First-principles data

With PET-OMat-S (machine-learned potential), we obtain for Ba3Sr3Ca (P6_3/m) a lowest optical phonon at the zone centre (negative if imaginary) of 35.98 cm⁻¹.

With PBEsol, we obtain for Ag2HgGeS2Se2 (Fmm2) a lowest optical phonon at the zone centre (negative if imaginary) of 16.62 cm⁻¹.